DFT results

Formula, Space group, Case, Theory, Remark, Result
FeRuIr6, Cmmm, -, r2SCAN+SOC, not the ground state; doubtful: it includes the strain energy of another functional's geometry, energy relative to the composition-weighted average of RuIr3 and FeIr3 in their I4/mmm forms 5.665 meV per atom
ordered Ga0.5Al0.5P, C2/m, pressure: 1 GPa, DFT-r2SCAN, doubtful, mean electronic dielectric constant ε∞ 10.28; polarization-averaged long-wavelength refractive index 3.207
IrSi2, Pnnm, -, DFT-PBEsol, -, average volume per atom 15 Å³ per atom
TiVRu2, P4/mmm, -, revTPSS, -, N(E) within ~0.4 eV of EF 1.159 states/eV per atom
V3W5, Im-3m, (110) plane strained biaxially by +1.5%, DFT-HSE06, -, calculated VBM–CBM gap 0.0 eV
ordered Cd0.75Mg0.25S0.25Te0.75, P3m1, -, DFT-r2SCAN, -, electron band mass 0.16 m_0
ScNb2Zn, P4/mmm, -, DFT-PBEsol, -, lowest ω_opt(Γ) (< 0 if imaginary) 143.9 cm^-1
ScGe2, Cmcm, -, r2SCAN+D3(BJ), -, N(E) within ~0.2 eV of EF 0.368 states/eV per atom
GaBiSbInO6, R3, pressure: 2 GPa, DFT-r2SCAN, without LO-TO splitting, highest phonon wavenumber at q = 0 (without LO–TO splitting) 693 cm^-1
ordered RbIn0.5Ga0.5S2, P2/m, -, DFT-r2SCAN, -, εs 17
CdGa4P4S, R3m, -, DFT-r2SCAN, -, unit-cell parameter a 3.885 angstrom; unit cell dimension c 48.46 angstrom; calculated density 4.305 g/cm3; avg. NN distance rNN 2.368 angstrom
PbSWO6, P3, -, DFT-HSE06, -, electron band mass 1.01 m_0
ordered Ba0.2Ca0.8Te, C2/m, (001) plane strained biaxially by -4.5%, DFT-HSE06, -, calculated lowest direct band-gap energy E_dir 2.551 eV
MgCd2Se3, Cmc21, -, PET-OMAD-S (machine-learned potential), -, enthalpy of formation -0.8 eV atom⁻¹
TaVMoRu, P4mm, (100) plane strained biaxially by +1%, DFT-r2SCAN, without LO-TO splitting, highest phonon wavenumber at q = 0 (without LO–TO splitting) 303 cm^-1
N, P42/mnm, -, PBEsol+D3(BJ), -, average volume per atom 21 Å³ per atom
K2Na2SiCN4, Cm, -, DFT-PBEsol, doubtful, mean electronic dielectric constant ε∞ 3.306; polarization-averaged long-wavelength refractive index 1.818
HfZrCSe, P-6m2, -, DFT (LDA), -, N(E) within ~0.2 eV of EF 0.174 states/eV per atom
Be3ZnSe4, P-43m, pressure: 10 GPa, vdW-DF3-opt1, -, lowest ω_opt(Γ) (< 0 if imaginary) 92.18 cm^-1
W2RuCuAl8, P312, -, DFT-HSE06, -, calculated VBM–CBM gap 0.0 eV
NiPSe3, C2/m, (001) plane strained biaxially by +1.2%, DFT-r2SCAN, not the ground state, magnetic moment 0.4 μB/atom
CaLu2S3, P-3m1, -, DFT-HSE06, -, N(E) within ~0.2 eV of EF 0.240 states/eV per atom
B3N2Sb, R32, -, DFT-HSE06, -, calculated VBM–CBM gap 1.0 eV
AcHgO6I, P312, "ε_biax = +3% in the (10-10) plane, all other strains zero", DD-RSH-CAM, -, calculated lowest direct band-gap energy E_dir 4.464 eV
BaCdCu2O4, Cmmm, -, PBEsol+DMFT, -, calculated VBM–CBM gap 1.4 eV
YRhAuCd, Pmmm, -, DFT-HSE06, without LO-TO splitting, highest phonon wavenumber at q = 0 (without LO–TO splitting) 171 cm^-1
Zn2MgAl2, I4/mmm, -, PET-MAD-S 1.6 (machine-learned potential), -, elastic stiffness constant C44 29.72 GPa; Voigt-Reuss-Hill Poisson ratio ν_VRH 0.335
K2Ag2ThS4, C2/m, uniaxially strained by -0.8% along [100], DFT-HSE06, -, average volume per atom 25 Å³ per atom
Sb2GeO5, Cmc21, -, MACE-MPA-0 (machine-learned potential), -, lowest ω_opt(Γ) (< 0 if imaginary) 31.01 cm^-1
LaLu2Zn, P4mm, -, DFT-HSE06, -, enthalpy of formation -0.1 eV atom⁻¹
PbSc2RuO6, R3, -, DFT-PBEsol, -, average volume per atom 12 Å³ per atom
AuGe, P63/mmc, -, DFT-r2SCAN, -, lowest ω_opt(Γ) (< 0 if imaginary) 37.10 cm^-1